DFT results

Crystal & System & Method & Remark & Result \\
\hline
NH$_2$(a) → NH(a) + H(a) on the Mo(110) facet & - & rev-vdW-DF2 & this method missed its lab check & barrier height from the adsorbed reactant to the transition state 0.52 eV \\
CH$_3$F(a) → CH$_3$(a) + F(a) on the Ir(211) facet & - & r2SCAN+rVV10//rev-vdW-DF2 & the same calculation in rev-vdW-DF2 missed its lab check & barrier height from the adsorbed reactant to the transition state 1.21 eV; E$_{TS}$ relative to the gas-phase reactant 0.71 eV \\
decomposition of SiH$_2$Cl* into SiH$_2$* and Cl* over Ni/Si-terminated NiSi(010) (lattice constants ordered b < a < c) & - & rev-vdW-DF2 & this method missed its lab check & barrier height from the adsorbed reactant to the transition state 0.02 eV \\
the reaction CH3CH2CHC* → CH3CHCHC* + H* on Ru(10-15) & - & rev-vdW-DF2 & this method missed its lab check & barrier height from the adsorbed reactant to the transition state 0.08 eV \\
the reaction CHNH* → HCN* + H* on Ni(111) & - & rev-vdW-DF2 & this method missed its lab check & barrier height from the adsorbed reactant to the transition state 1.19 eV \\
CH$_3$OH* → CH$_3$* + OH* step on the Al-terminated (110) facet of γ-TiAl & - & optB88-vdW//rev-vdW-DF2 & the same calculation in rev-vdW-DF2 missed its lab check; the program warned about an electronic state & barrier height from the adsorbed reactant to the transition state 1.02 eV; E$_{TS}$ relative to the gas-phase reactant 0.28 eV \\
the reaction Ni(CH2CHCH2)2* → Ni(CH2CHCH2)(CH2CHCH)* + H* on Si-terminated NiSi2(111) & - & r2SCAN+rVV10//rev-vdW-DF2 & the same calculation in rev-vdW-DF2 missed its lab check & barrier height from the adsorbed reactant to the transition state 1.38 eV; E$_{TS}$ relative to the gas-phase reactant -1.79 eV \\
reaction Ti(N(CH3)2)2(Cp)* → Ti(N(CH3)2)2* + (Cp)* on Si-terminated C54-TiSi2(111) & - & RPBE//rev-vdW-DF2 & the barrier may be too low, as DFT didn't follow the whole path; DFT didn't follow the whole path & barrier height from the adsorbed reactant to the transition state 1.11 eV \\
the reaction Ir(acac)(CO)* → Ir(CO)* + acac* on Si-terminated IrSi(011) (axes b < a < c) & acac: acetylacetonate & rev-vdW-DF2 & this method missed its lab check; the barrier may be far too high, as the path may not begin at the reactant's lowest pose & barrier height from the adsorbed reactant to the transition state 1.56 eV \\
splitting of chemisorbed SiHCl$_3$ into adsorbed SiHCl$_2$ and a chlorine adatom on Si-terminated MoSi$_2$(112) with the tetragonal structure & - & RPBE//rev-vdW-DF2 & the reactant is unbound in this method, so this means little & barrier height from the adsorbed reactant to the transition state 0.81 eV \\
CHCHCHCHCCHC(a) → CCHCHCHCCHC(a) + H(a) on the Rh(111) facet & - & RPBE//rev-vdW-DF2 & - & barrier height from the adsorbed reactant to the transition state 0.49 eV \\
surface dissociation step CH$_2$CH* + * → CH$_2$C* + H* on Co/Si-terminated CoSi$_2$(110) & - & r2SCAN+rVV10//rev-vdW-DF2 & the same calculation in rev-vdW-DF2 missed its lab check & barrier height from the adsorbed reactant to the transition state 1.31 eV \\
dissociation of adsorbed Al(Me-amd)(C$_2$H$_5$)$_2$ into adsorbed Al(C$_2$H$_5$)$_2$ and adsorbed Me-amd on the Al/Ni-terminated (110) surface of NiAl & Me-amd: N,N'-dimethylacetamidinate & r2SCAN+rVV10//rev-vdW-DF2 & the same calculation in rev-vdW-DF2 missed its lab check & barrier height from the adsorbed reactant to the transition state 0.32 eV; E$_{TS}$ relative to the gas-phase reactant -1.32 eV \\
reaction Al(CH3CH(CH2)CH3)2(Cp)* → Al(CH3CH(CH2)CH3)2* + (Cp)* on Al-terminated Al3Ta(110) & - & r2SCAN+rVV10//rev-vdW-DF2 & the same calculation in rev-vdW-DF2 missed its lab check; the barrier may be too low, as DFT didn't follow the whole path & barrier height from the adsorbed reactant to the transition state 0.15 eV; E$_{TS}$ relative to the gas-phase reactant -0.99 eV \\
the reaction CHC(O)CH2O* → CH2C(CH)O* + O* on Cu(111) & - & optB88-vdW//rev-vdW-DF2 & the same calculation in rev-vdW-DF2 missed its lab check & barrier height from the adsorbed reactant to the transition state 1.04 eV \\